r2SCAN+rVV10 predicts that the ligand transfer F* + Hacac → acac* + HF, which hands acac to a top Si atom (originally bonded to 3 O and 1 F) on a-SiO2 with an areal fluorine density of 4.1×10¹⁴ cm⁻² (1.45 nm² cell) (remark: one patch of a glass that a learned potential made) has a length of the new O-Si bond in the product of 1.70 Å.
r2SCAN+rVV10 gives the reaction CHO2* + H2O → HCOOH + OH* at a full inhibitor layer of HCOOH (bound by HCOOH + NH2* → CHO2* + NH3; 4.3 per nm²) on amorphous Si3N4 surface with 4.3 NH2 nm⁻² and 4.3 NH nm⁻² (1.16 nm² cell) (remark: its edge-sharing tetrahedra may be unusually reactive; one patch of a glass that a learned potential made; the slab has a lower form) a length of the new O-Si bond in the product of 1.64 Å.